Calculated properties

[r²SCAN+rVV10] NH2/H-terminated Si(100)-(2×1) (one of each per dimer, all NH2 on the same side of the dimer row), surface Si atom (bonded to N and 2 Si, and to F of the adsorbate; 1.7 Å below the adsorbate-free surface's top heavy atom) beside reacted SF6 (split into F4S (with no bond to the surface) and 2 × F (on Si)), areal coverage of 0.85 per square nanometer (remark: other products may be lower): bond length Si-N = 1.73 Å, bond length Si-Si = 2.33 Å, bond length Si-F (to the adsorbate) = 1.62 Å